Simulation summary

Within CAM-B3LYP, Ca2AuN in R-3m (on the lattice of Ba2AuN) is found to have a calculated energy band gap of 3.30 eV.